First-principles data

HSE06 on r²SCAN geometries gives an O atom (bonded to 2 In and 1 Zn; 3.12 Å from the defect) at an O vacancy (charge +2; the missing O was bonded to 3 In; nearest metals In at 2.2 Å, In at 2.2 Å, In at 2.8 Å, In at 3.3 Å and In at 3.6 Å) in amorphous InZnO_x (In/Zn = 2/1) (remark: such values missed their lab check; a learned potential made the glass; includes a lasting rearrangement of the glass) a quadrupole coupling C_Q of ¹⁷O of 5.27 MHz.

r²SCAN with semicore states predicts that an O atom (bonded to 2 In and 1 Ga at 1.90 to 2.22 Å) in amorphous In-Ga-Zn oxide (In:Ga:Zn = 3:1:2) (defect-free, quenched sample 5) (remark: such values missed their lab check; a learned potential made the glass; the sign means little, as η is near 1) has a quadrupole coupling C_Q of ¹⁷O of -3.31 MHz.